Relaxed structures from a DFT study of these cases:
- a Si vacancy with added 2 H near the interface of nitrided SiO2 on 4H-SiC(11-20)
- a Si vacancy near the interface of nitrided SiO2 on 4H-SiC(11-20)

They can include metastable forms and reference structures, such as a clean host or a free molecule. Learned potentials proposed many of the starting structures, and made any amorphous part.

A periodic cell (C68H6N12O60Si106, charge -1, net moment 1 μB), relaxed in r2SCAN:
252
Lattice="10.6618 0 0 0 10.0772 0 0.2082 1.0451 27.3764" pbc="T T T"
Si 2.634 0.172 0.601
C 2.722 2.133 0.56
Si 0.946 2.884 0.638
Si 8.014 0.404 0.73
Si 9.949 5.389 0.684
Si 6.196 7.819 0.712
C 6.301 9.693 0.7
Si 6.265 2.856 0.783
N 0.875 4.647 0.849
Si 4.586 5.289 0.779
Si 0.934 7.844 0.773
N 1.003 9.608 0.847
N 7.851 2.155 0.905
N 6.211 4.609 0.894
N 4.621 7.042 0.902
N 10.007 7.14 0.895
C 0.039 2.131 2.13
C 8.932 4.671 2.121
C 7.203 7.175 2.148
C 3.617 9.662 2.126
Si 0.074 0.242 2.172
Si 5.374 0.267 2.202
C 5.345 2.15 2.242
Si 3.58 2.748 2.205
Si 8.909 2.78 2.178
C 3.581 4.645 2.217
Si 1.817 5.276 2.205
Si 7.162 5.287 2.199
C 1.873 7.157 2.218
Si 3.644 7.756 2.21
Si 8.978 7.802 2.182
C 8.96 9.704 2.155
Si 2.717 0.223 3.714
Si 8.067 0.252 3.738
C 2.691 2.122 3.724
C 8.062 2.155 3.748
Si 0.916 2.756 3.725
C 0.933 4.649 3.745
Si 9.819 5.287 3.73
C 9.828 7.188 3.746
Si 6.297 7.803 3.734
C 0.936 9.691 3.737
C 6.284 9.695 3.725
Si 6.269 2.771 3.765
C 6.283 4.665 3.756
Si 4.492 5.278 3.765
C 4.515 7.179 3.762
Si 0.955 7.798 3.757
Si 0.058 0.244 5.287
Si 5.392 0.244 5.277
C 0.047 2.138 5.273
C 5.379 2.139 5.285
Si 3.597 2.755 5.279
Si 8.936 2.765 5.294
C 3.602 4.645 5.287
C 8.937 4.655 5.271
Si 1.825 5.277 5.288
Si 7.162 5.287 5.293
C 1.84 7.175 5.284
C 7.174 7.182 5.269
Si 3.619 7.801 5.293
Si 8.948 7.804 5.288
C 3.612 9.69 5.261
C 8.943 9.693 5.276
C 2.714 2.138 6.816
C 8.046 2.142 6.826
Si 0.938 2.761 6.822
Si 6.267 2.765 6.829
C 0.941 4.65 6.821
C 6.273 4.654 6.823
Si 4.496 5.282 6.83
Si 9.829 5.285 6.822
C 4.503 7.178 6.823
C 9.835 7.179 6.817
Si 0.95 7.802 6.824
Si 6.279 7.804 6.813
C 0.945 9.691 6.823
C 6.274 9.692 6.809
Si 2.721 10.321 6.819
Si 8.051 10.324 6.825
C 1.841 7.178 8.348
C 7.169 7.18 8.332
C 5.379 2.14 8.35
C 10.71 2.138 8.355
Si 3.604 2.764 8.368
Si 8.933 2.761 8.377
C 3.608 4.654 8.359
C 8.938 4.651 8.355
Si 1.832 5.283 8.363
Si 7.163 5.288 8.365
Si 3.616 7.805 8.368
Si 8.944 7.802 8.359
C 3.608 9.694 8.355
C 8.941 9.692 8.357
Si 5.388 10.323 8.361
Si 10.716 10.322 8.375
C 2.709 2.141 9.903
C 8.042 2.139 9.912
Si 0.933 2.758 9.905
Si 6.261 2.768 9.897
C 0.94 4.647 9.892
C 6.277 4.652 9.892
Si 4.504 5.288 9.903
Si 9.825 5.28 9.903
C 4.513 7.185 9.899
C 9.843 7.175 9.88
Si 0.95 7.802 9.886
Si 6.29 7.809 9.881
C 0.943 9.691 9.916
C 6.276 9.693 9.881
Si 2.721 10.324 9.913
Si 8.05 10.319 9.913
C 7.228 7.146 11.343
C 10.71 2.131 11.438
C 5.372 2.17 11.409
Si 3.598 2.773 11.45
C 8.933 4.637 11.443
C 3.619 4.659 11.428
Si 1.84 5.279 11.426
Si 7.158 5.282 11.442
C 1.839 7.185 11.4
Si 3.63 7.824 11.444
Si 8.971 7.806 11.428
C 3.604 9.713 11.446
C 8.937 9.693 11.446
Si 8.924 2.746 11.473
Si 5.412 10.323 11.45
Si 10.71 10.311 11.479
H 6.698 7.576 12.197
C 6.27 9.813 12.948
C 8.039 2.14 13.046
C 2.671 2.154 13.032
Si 0.901 2.727 13.007
Si 6.25 2.763 12.986
C 0.938 4.635 12.971
C 6.278 4.681 13.024
Si 4.486 5.296 12.996
Si 9.848 5.288 12.957
C 4.361 7.135 13.006
C 9.888 7.173 12.957
Si 0.996 7.793 12.969
Si 2.708 10.346 13
Si 8.017 10.277 13.02
C 0.952 9.681 13.073
H 6.646 7.647 14.235
N 10.593 2.008 14.324
N 5.222 2.181 14.284
N 3.5 4.627 14.316
N 2.001 7.118 14.256
Si 5.358 10.468 14.34
Si 1.901 5.372 14.404
N 9.015 9.579 14.361
Si 9.009 2.768 14.531
Si 3.648 2.882 14.47
Si 7.258 5.35 14.503
N 7.431 7.074 14.534
Si 8.989 7.819 14.476
Si 3.586 7.864 14.491
C 3.641 9.72 14.489
C 9.025 4.669 14.557
Si 10.596 10.334 14.552
H 3.126 10.094 15.383
O 6.319 10.132 15.6
O 0.964 5.109 15.736
O 9.807 7.121 15.742
H 8.438 2.273 15.806
O 6.454 4.81 15.813
Si 10.033 5.498 15.909
O 4.184 7.345 15.918
O 3.119 2.526 15.998
O 0.448 9.907 16.081
O 4.148 4.678 17.149
Si 5.74 5.015 17.223
Si 6.404 10.015 17.166
Si 3.326 3.314 17.408
O 9.567 5.057 17.406
Si 4.665 7.585 17.433
O 7.798 9.345 17.581
O 5.864 6.539 17.738
O 5.176 9.098 17.675
Si 0.541 9.961 17.705
O 6.429 1.396 17.82
O 0.405 1.429 18.144
O 1.902 3.578 18.102
O 6.39 3.992 18.291
O 1.964 9.41 18.254
O 4.21 2.481 18.503
O 3.465 7.323 18.492
O 10.095 9.141 18.584
Si 5.814 2.551 18.729
Si 0.949 2.654 19.02
Si 9.887 5.015 18.981
Si 8.537 9.282 19.003
O 0.45 6.032 19.322
Si 2.758 8.501 19.336
O 10.324 3.53 19.456
O 7.898 8.022 19.793
O 8.631 5.487 19.905
O 8.267 10.581 19.953
O 3.929 9.338 20.072
O 6.279 2.316 20.249
O 1.819 2.149 20.287
O 1.798 7.904 20.504
Si 0.671 6.784 20.74
Si 8.442 6.861 20.761
Si 7.202 1.196 20.965
O 9.909 7.396 21.234
Si 4.56 9.779 21.482
O 6.148 10.135 21.472
Si 2.354 1.829 21.757
O 3.751 1.039 21.876
O 1.048 5.711 21.906
O 7.473 6.624 22.027
O 8.057 1.957 22.122
O 1.176 0.969 22.479
O 4.301 8.575 22.534
O 2.642 3.167 22.631
O 9.689 4.113 22.643
O 7.009 4.217 22.936
Si 8.332 3.273 23.032
Si 0.185 5.155 23.162
Si 6.847 5.796 23.285
O 5.309 6.303 23.551
Si 4.942 7.879 23.838
O 10.18 6.366 23.972
O 6.394 8.532 24.054
Si 1.025 10.84 24.074
Si 2.314 3.391 24.199
O 1.202 4.543 24.253
O 10.137 10.715 24.441
O 1.915 9.584 24.524
O 8.591 2.788 24.564
O 7.692 5.984 24.664
O 1.648 2.057 24.825
O 8.887 8.261 25.045
O 7.561 10.525 25.008
O 3.603 3.746 25.088
Si 9.099 6.661 25.114
O 4.011 8.219 25.133
Si 8.896 1.334 25.193
Si 7.431 8.937 25.196
Si 2.855 9.171 25.773
Si 4.043 3.995 26.622
O 9.537 6.125 26.577
O 6.904 8.403 26.619
O 3.396 10.492 26.612
O 9.167 1.319 26.778
O 5.596 3.478 26.827
H 0.412 3.619 26.777
O 4.113 5.624 26.842
O 1.888 8.368 26.793
H 5.97 11.085 27.186

A periodic cell (C68H6N12O60Si106, charge -1, net moment 1 μB), relaxed in r2SCAN:
252
Lattice="10.6618 0 0 0 10.0772 0 0.2082 1.0451 27.3764" pbc="T T T"
Si 2.634 0.173 0.602
C 2.722 2.135 0.561
Si 0.946 2.886 0.639
Si 8.014 0.406 0.731
Si 9.948 5.39 0.686
Si 6.196 7.821 0.714
C 6.301 9.694 0.701
Si 6.265 2.858 0.786
Si 4.586 5.291 0.78
Si 0.933 7.845 0.775
N 1.003 9.609 0.848
N 7.852 2.157 0.907
N 0.874 4.649 0.852
N 6.21 4.611 0.896
N 4.62 7.044 0.902
N 10.007 7.141 0.897
C 0.039 2.133 2.132
C 8.931 4.673 2.124
C 3.616 9.664 2.127
Si 0.074 0.244 2.174
Si 5.374 0.269 2.203
C 5.345 2.152 2.244
Si 3.58 2.75 2.206
Si 8.909 2.783 2.18
C 3.58 4.647 2.218
Si 1.816 5.278 2.207
Si 7.161 5.29 2.201
C 1.872 7.159 2.22
C 7.202 7.177 2.15
Si 3.643 7.758 2.21
Si 8.977 7.804 2.184
C 8.96 9.706 2.157
Si 2.716 0.225 3.715
Si 8.067 0.254 3.74
C 2.691 2.124 3.725
Si 0.915 2.758 3.727
C 0.932 4.651 3.748
Si 9.819 5.289 3.733
C 9.827 7.191 3.749
Si 6.295 7.805 3.736
C 0.935 9.693 3.739
C 6.283 9.698 3.727
C 8.061 2.158 3.75
Si 6.268 2.774 3.768
C 6.282 4.668 3.758
Si 4.492 5.281 3.766
C 4.514 7.182 3.763
Si 0.954 7.8 3.759
Si 0.058 0.246 5.289
Si 5.391 0.247 5.277
C 0.047 2.14 5.275
C 5.379 2.142 5.288
Si 3.597 2.758 5.28
Si 8.935 2.769 5.296
C 3.601 4.648 5.288
C 8.936 4.658 5.275
Si 1.823 5.28 5.291
Si 7.161 5.291 5.297
C 1.837 7.178 5.286
C 7.172 7.185 5.271
Si 3.616 7.803 5.294
Si 8.946 7.807 5.292
C 3.611 9.693 5.262
C 8.942 9.696 5.278
C 2.714 2.14 6.818
C 8.046 2.145 6.83
Si 0.938 2.765 6.824
Si 6.268 2.77 6.831
C 0.938 4.653 6.823
C 6.273 4.659 6.828
Si 4.494 5.285 6.831
Si 9.826 5.289 6.827
C 4.499 7.181 6.821
C 9.831 7.183 6.823
Si 0.946 7.803 6.829
Si 6.275 7.807 6.815
C 0.944 9.693 6.826
C 6.274 9.696 6.809
Si 2.72 10.323 6.82
Si 8.052 10.327 6.828
C 1.837 7.18 8.35
C 7.161 7.189 8.337
C 5.38 2.143 8.354
C 10.712 2.141 8.358
Si 3.604 2.767 8.369
Si 8.935 2.768 8.378
C 3.605 4.655 8.358
C 8.936 4.657 8.362
Si 1.83 5.286 8.366
Si 7.16 5.297 8.374
Si 3.614 7.804 8.369
Si 8.938 7.803 8.369
C 3.608 9.695 8.354
C 8.941 9.695 8.362
Si 5.387 10.325 8.355
Si 10.718 10.324 8.379
C 2.712 2.141 9.907
C 8.044 2.142 9.915
Si 0.936 2.763 9.907
Si 6.266 2.779 9.894
C 0.94 4.651 9.896
C 6.272 4.655 9.898
Si 4.501 5.291 9.902
Si 9.823 5.286 9.912
C 4.504 7.184 9.891
C 9.842 7.181 9.889
Si 0.955 7.801 9.897
Si 6.275 7.807 9.908
C 0.947 9.692 9.919
C 6.275 9.7 9.883
Si 2.725 10.321 9.914
Si 8.053 10.323 9.912
C 7.262 7.12 11.286
C 10.712 2.132 11.441
C 5.38 2.182 11.417
C 3.624 4.661 11.427
Si 1.845 5.286 11.429
C 1.845 7.188 11.403
C 3.616 9.708 11.448
C 8.945 9.699 11.45
Si 5.389 10.368 11.404
Si 3.596 2.786 11.451
Si 8.929 2.753 11.472
C 8.934 4.637 11.453
Si 7.152 5.296 11.454
Si 3.66 7.793 11.473
Si 8.96 7.807 11.451
Si 10.723 10.312 11.479
H 6.133 8.761 12.943
C 6.283 9.846 12.941
C 8.035 2.137 13.05
C 2.677 2.155 13.032
Si 0.906 2.732 13.008
Si 6.258 2.792 12.986
C 0.944 4.636 12.976
C 6.284 4.673 13.031
Si 4.497 5.342 12.987
Si 9.855 5.286 12.961
C 4.471 7.15 12.978
C 9.895 7.173 12.966
Si 1.009 7.787 12.977
Si 2.718 10.344 12.999
Si 8.076 10.306 13.019
C 0.961 9.68 13.074
H 6.616 7.517 14.147
N 10.597 2.001 14.324
N 5.227 2.185 14.275
N 3.507 4.638 14.311
N 1.998 7.126 14.272
Si 1.907 5.385 14.409
Si 3.625 7.82 14.43
N 9.021 9.576 14.361
Si 5.337 10.507 14.377
Si 9.018 2.763 14.54
Si 3.645 2.901 14.462
Si 7.269 5.328 14.505
N 7.434 7.054 14.528
Si 8.987 7.807 14.476
C 3.66 9.699 14.477
C 9.036 4.655 14.561
Si 10.612 10.328 14.555
H 3.133 10.035 15.379
O 6.339 10.124 15.585
O 0.968 5.107 15.74
H 8.443 2.26 15.809
O 6.47 4.79 15.821
O 9.789 7.112 15.751
Si 10.038 5.49 15.913
O 4.199 7.328 15.887
O 3.133 2.523 15.99
O 0.455 9.902 16.084
O 4.153 4.671 17.149
Si 5.745 5.009 17.224
Si 6.407 10.006 17.159
Si 3.33 3.309 17.404
O 9.568 5.046 17.408
Si 4.662 7.574 17.401
O 5.172 9.091 17.644
O 7.8 9.339 17.579
O 5.863 6.536 17.731
Si 0.546 9.959 17.708
O 6.423 1.393 17.8
O 0.398 1.426 18.144
O 1.903 3.568 18.095
O 6.389 3.987 18.298
O 1.971 9.421 18.264
O 4.209 2.472 18.498
O 3.458 7.32 18.46
O 10.098 9.133 18.58
Si 5.814 2.543 18.724
Si 0.95 2.648 19.018
Si 9.89 5.01 18.983
Si 8.541 9.275 19.002
O 0.453 6.028 19.319
Si 2.769 8.492 19.326
O 10.329 3.526 19.459
O 7.902 8.015 19.791
O 8.635 5.482 19.909
O 8.27 10.574 19.949
O 3.954 9.309 20.063
O 6.279 2.297 20.241
O 1.82 2.144 20.285
O 1.811 7.894 20.495
Si 0.678 6.78 20.736
Si 8.449 6.858 20.762
Si 7.206 1.186 20.963
O 9.917 7.396 21.229
Si 4.568 9.765 21.477
O 6.155 10.124 21.476
Si 2.358 1.821 21.753
O 3.752 1.024 21.856
O 1.051 5.708 21.902
O 7.48 6.624 22.03
O 8.059 1.954 22.116
O 1.18 0.964 22.479
O 4.303 8.57 22.537
O 2.655 3.155 22.631
O 9.693 4.109 22.64
O 7.013 4.216 22.932
Si 8.335 3.27 23.028
Si 0.189 5.151 23.159
Si 6.851 5.793 23.285
O 5.314 6.3 23.552
Si 4.944 7.875 23.842
O 10.185 6.36 23.972
O 6.396 8.528 24.057
Si 1.029 10.837 24.075
Si 2.322 3.385 24.197
O 1.208 4.538 24.245
O 10.141 10.714 24.444
O 1.918 9.581 24.525
O 8.593 2.785 24.56
O 7.697 5.979 24.665
O 1.653 2.054 24.825
O 8.889 8.257 25.043
O 7.565 10.522 25.006
O 3.607 3.745 25.089
Si 9.103 6.657 25.115
O 4.012 8.216 25.136
Si 8.899 1.333 25.193
Si 7.435 8.934 25.197
Si 2.857 9.169 25.775
Si 4.044 3.996 26.623
O 9.54 6.125 26.579
O 6.909 8.403 26.622
O 3.396 10.491 26.614
O 9.167 1.321 26.779
O 5.597 3.479 26.829
H 0.413 3.622 26.779
O 4.113 5.625 26.842
O 1.888 8.368 26.796
H 5.97 11.087 27.187

A periodic cell (C68H6N12O60Si106, charge -1, net moment 1 μB), relaxed in r2SCAN:
252
Lattice="10.6618 0 0 0 10.0772 0 0.2082 1.0451 27.3764" pbc="T T T"
Si 2.632 0.171 0.6
C 2.719 2.132 0.561
Si 0.943 2.883 0.637
Si 8.012 0.403 0.729
Si 9.946 5.388 0.683
Si 6.194 7.818 0.712
C 6.298 9.692 0.701
Si 6.263 2.856 0.784
N 0.872 4.646 0.85
Si 4.584 5.289 0.778
Si 0.932 7.843 0.771
N 1.001 9.607 0.847
N 7.849 2.154 0.906
N 6.208 4.609 0.894
N 4.619 7.041 0.903
N 10.005 7.139 0.895
C 0.036 2.13 2.13
C 8.93 4.67 2.122
C 7.2 7.174 2.149
C 3.614 9.662 2.126
Si 0.071 0.241 2.171
Si 5.371 0.266 2.202
C 5.342 2.149 2.243
Si 3.578 2.747 2.204
Si 8.906 2.78 2.177
C 3.578 4.644 2.217
Si 1.814 5.275 2.204
Si 7.16 5.287 2.198
C 1.87 7.156 2.217
Si 3.641 7.755 2.209
Si 8.975 7.801 2.181
C 8.958 9.703 2.156
Si 2.714 0.221 3.713
Si 8.064 0.251 3.738
C 2.688 2.121 3.724
C 8.059 2.154 3.748
Si 0.913 2.755 3.725
C 0.93 4.648 3.745
Si 9.816 5.286 3.729
C 9.825 7.187 3.746
Si 6.293 7.802 3.734
C 0.933 9.69 3.737
C 6.281 9.694 3.726
Si 6.266 2.77 3.765
C 6.28 4.664 3.755
Si 4.489 5.277 3.764
C 4.512 7.178 3.762
Si 0.952 7.797 3.755
Si 0.054 0.242 5.286
Si 5.389 0.242 5.276
C 0.044 2.136 5.272
C 5.376 2.138 5.286
Si 3.594 2.754 5.278
Si 8.933 2.764 5.293
C 3.599 4.644 5.286
C 8.934 4.654 5.27
Si 1.821 5.276 5.287
Si 7.159 5.286 5.292
C 1.836 7.174 5.283
C 7.17 7.18 5.27
Si 3.615 7.799 5.292
Si 8.944 7.803 5.288
C 3.608 9.689 5.261
C 8.939 9.692 5.276
C 2.71 2.136 6.816
C 8.042 2.141 6.826
Si 0.934 2.76 6.821
Si 6.264 2.764 6.828
C 0.937 4.649 6.819
C 6.269 4.653 6.821
Si 4.492 5.279 6.828
Si 9.825 5.284 6.821
C 4.499 7.176 6.822
C 9.83 7.178 6.816
Si 0.945 7.8 6.823
Si 6.276 7.802 6.814
C 0.94 9.689 6.823
C 6.271 9.69 6.81
Si 2.716 10.319 6.818
Si 8.049 10.323 6.825
C 1.836 7.176 8.345
C 7.163 7.18 8.336
C 5.375 2.137 8.351
C 10.708 2.137 8.355
Si 3.6 2.762 8.367
Si 8.93 2.761 8.375
C 3.603 4.651 8.357
C 8.935 4.65 8.354
Si 1.827 5.28 8.362
Si 7.159 5.285 8.363
Si 3.61 7.801 8.365
Si 8.939 7.8 8.36
C 3.604 9.691 8.354
C 8.937 9.69 8.358
Si 5.383 10.322 8.356
Si 10.712 10.32 8.375
C 2.707 2.138 9.905
C 8.04 2.137 9.911
Si 0.928 2.757 9.906
Si 6.262 2.768 9.893
C 0.936 4.645 9.889
C 6.272 4.647 9.886
Si 4.5 5.282 9.901
Si 9.821 5.279 9.905
C 4.505 7.181 9.895
C 9.836 7.175 9.878
Si 0.943 7.798 9.884
Si 6.282 7.804 9.886
C 0.939 9.688 9.916
C 6.271 9.693 9.884
Si 2.714 10.321 9.909
Si 8.05 10.319 9.914
C 7.225 7.138 11.337
C 10.706 2.129 11.438
C 5.377 2.169 11.42
C 8.933 4.633 11.441
C 3.614 4.654 11.424
Si 1.833 5.275 11.426
Si 7.16 5.275 11.436
C 1.831 7.182 11.395
Si 3.612 7.813 11.432
Si 8.972 7.798 11.439
C 3.604 9.708 11.447
Si 5.387 10.348 11.417
Si 8.922 2.749 11.472
Si 3.591 2.773 11.453
C 8.933 9.693 11.451
Si 10.711 10.309 11.482
H 6.747 7.438 12.27
C 8.026 2.145 13.047
C 2.668 2.152 13.034
Si 0.892 2.728 13.011
Si 6.256 2.81 12.988
C 0.936 4.634 12.967
C 6.277 4.697 13.011
Si 4.487 5.289 12.994
Si 9.84 5.292 12.967
C 4.336 7.123 12.999
C 9.885 7.176 12.956
Si 0.983 7.791 12.969
C 6.265 9.844 12.969
Si 2.704 10.344 13.006
Si 8.069 10.306 13.039
C 0.954 9.679 13.074
H 6.18 8.773 13.177
N 2.011 7.12 14.241
N 10.586 2.001 14.32
N 5.217 2.206 14.273
N 3.494 4.63 14.311
Si 1.894 5.376 14.403
N 9.014 9.584 14.361
Si 5.336 10.536 14.396
Si 9.009 2.784 14.543
Si 3.634 2.896 14.47
Si 7.26 5.454 14.495
N 7.383 7.111 14.47
Si 8.901 7.787 14.482
Si 3.593 7.854 14.503
C 3.654 9.719 14.495
C 9.028 4.664 14.553
Si 10.591 10.325 14.559
H 3.121 10.073 15.388
O 6.332 10.181 15.607
O 0.965 5.12 15.733
O 9.824 7.14 15.732
H 8.434 2.269 15.806
O 6.458 4.807 15.78
Si 10.026 5.519 15.898
O 4.143 7.331 15.937
O 3.13 2.521 15.998
O 0.461 9.906 16.08
O 4.164 4.672 17.137
Si 5.762 5.008 17.193
Si 6.419 10.005 17.172
Si 3.34 3.317 17.41
O 9.572 5.068 17.4
Si 4.677 7.567 17.434
O 7.816 9.342 17.578
O 5.878 6.527 17.729
O 5.187 9.084 17.652
Si 0.555 9.955 17.704
O 6.432 1.375 17.847
O 0.427 1.423 18.141
O 1.913 3.581 18.099
O 1.978 9.393 18.246
O 6.409 3.982 18.265
O 4.221 2.484 18.505
O 3.491 7.312 18.512
O 10.108 9.144 18.589
Si 5.827 2.555 18.731
Si 0.957 2.656 19.014
Si 9.893 5.018 18.972
Si 8.549 9.284 19.004
O 0.459 6.03 19.324
Si 2.771 8.494 19.337
O 10.329 3.53 19.442
O 7.907 8.025 19.794
O 8.64 5.487 19.904
O 8.275 10.584 19.953
O 3.936 9.346 20.067
O 1.823 2.156 20.287
O 6.296 2.333 20.253
O 1.809 7.903 20.506
Si 0.68 6.782 20.74
Si 8.451 6.861 20.758
Si 7.212 1.203 20.962
O 9.918 7.395 21.234
Si 4.566 9.787 21.479
O 6.153 10.145 21.468
Si 2.357 1.832 21.756
O 3.753 1.043 21.875
O 1.055 5.713 21.91
O 7.48 6.625 22.025
O 8.067 1.957 22.125
O 1.179 0.971 22.478
O 4.307 8.582 22.531
O 2.643 3.169 22.633
O 9.694 4.115 22.648
O 7.013 4.218 22.937
Si 8.336 3.275 23.033
Si 0.191 5.158 23.164
Si 6.851 5.798 23.28
O 5.313 6.306 23.546
Si 4.944 7.882 23.834
O 10.185 6.369 23.975
O 6.396 8.534 24.055
Si 1.026 10.841 24.072
Si 2.314 3.391 24.2
O 1.205 4.546 24.258
O 10.137 10.716 24.442
O 1.913 9.585 24.525
O 8.592 2.79 24.567
O 7.694 5.987 24.662
O 1.648 2.058 24.827
O 8.889 8.262 25.049
O 7.562 10.526 25.013
O 3.604 3.743 25.089
Si 9.1 6.662 25.114
O 4.011 8.22 25.13
Si 8.897 1.335 25.194
Si 7.433 8.937 25.197
Si 2.855 9.17 25.77
Si 4.042 3.994 26.622
O 9.535 6.124 26.578
O 6.904 8.402 26.621
O 3.395 10.49 26.613
O 9.168 1.319 26.781
O 5.594 3.476 26.829
H 0.41 3.618 26.777
O 4.11 5.623 26.842
O 1.889 8.367 26.793
H 5.968 11.084 27.187
